Task: estimate the r²SCAN+rVV10 result for a surface Al atom (bonded to 9 Al, and to Si of the adsorbate; 0.2 Å above the adsorbate-free surface's top heavy atom) beside reacted Si2Cl6 (split into Cl5Si2 (on Al) and Cl (on Al)) on adsorbate-free Al (111) facet (coverage 0.91 per nm²) (remark: other products may be lower).
Answer: minimum Al–Al bond length 2.83 Å, largest bonded Al–Al distance 2.94 Å and distance from surface Al to the bonded Si atom of the adsorbate 2.50 Å